A carbon interstitial defect adjacent to a substitutional gallium dopant in Si-I (net spin 0 μB at charge +1 and 1 μB at charge 0, in a metastable form at charge 0) was studied in HISS (remark: it has rearranged away from the named sites; such values missed their lab check), where its structural relaxation energy of the q = +1 state from the atomic positions of the q = 0 state equals 0.50 eV.
A substitutional mercury dopant in diamond (C) (net spin 2 μB at charge 0 and 1 μB at charge -1) was studied in r²SCAN (remark: the spin is unsure; such values missed their lab check), where its structural relaxation energy of the q = 0 state from the atomic positions of the q = -1 state equals 0.12 eV, its Huang–Rhys factor S for relaxation in charge state 0 from the geometry of charge state -1 equals 3.3, its accepting-mode phonon energy ħΩ for charge state 0, along the 0/-1 configuration coordinate equals 37 meV, its structural relaxation energy of the q = -1 state from the atomic positions of the q = 0 state equals 0.12 eV, its Huang–Rhys factor S for relaxation in charge state -1 from the geometry of charge state 0 equals 3.2 and its accepting-mode phonon energy ħΩ for charge state -1, along the 0/-1 configuration coordinate equals 37 meV.
Within HISS, the nitrogen vacancy adjacent to gallium-site indium in wurtzite GaN (P6$_{3}$mc) (net spin 0 μB at charge +1 and 1 μB at charge 0) (remark: such values missed their lab check) is found to have a structural relaxation energy of the q = +1 state from the atomic positions of the q = 0 state of 0.76 eV, a Huang–Rhys factor S for relaxation in charge state +1 from the geometry of charge state 0 of 25, an accepting-mode phonon energy ħΩ for charge state +1, along the +1/0 configuration coordinate of 27 meV, a structural relaxation energy of the q = 0 state from the atomic positions of the q = +1 state of 0.72 eV, a Huang–Rhys factor S for relaxation in charge state 0 from the geometry of charge state +1 of 22 and an accepting-mode phonon energy ħΩ for charge state 0, along the +1/0 configuration coordinate of 28 meV.
A sodium interstitial defect in α-quartz SiO$_{2}$ (P3$_{2}$21) (net spin 1 μB at charge 0 and 0 μB at charge -1, in a metastable form at charge -1) was studied in HSE (remark: one charge is never the lowest (negative U); such values missed their lab check), where its structural relaxation energy of the q = 0 state from the atomic positions of the q = -1 state equals 3.47 eV and its structural relaxation energy of the q = -1 state from the atomic positions of the q = 0 state equals 1.93 eV.